{"formula": "a-Ge31S17Sb27Te25", "xc": "r²SCAN+rVV10", "remark": "a learned potential made the glass", "density ρ [g/cc]": 5.206, "elastic modulus (E) [GPa]": 29.255, "mean coordination number": 2.973, "mean bond length [Å]": 2.650, "ΔE_form [eV/atom]": -0.003}